With LDA, we obtain for BrC2ILa2N4 (Pm) (remark: doubtful: it includes the strain energy of another functional's geometry) an energy of mixing from LaCN2Br and LaCN2I in the P21/m structure of 6.208 meV/atom.